compound; space group; case; expt.; theory; VBM depth below vacuum [eV]
AsS2 (10-1); P21, #4; -; -; r²SCAN+rVV10; 5.71
MgSb2O6; P42/mnm; (110) surface; -; r2SCAN meta-GGA; 7.68
BeGeN2 (120); Pna21, #33; -; -; r²SCAN+rVV10; 5.53
rock-salt PbTe; Fm-3m; (100) surface; PbTe (Fm-3m): ionisation energy 5 eV (photoemission threshold); r²SCAN+rVV10; 4.74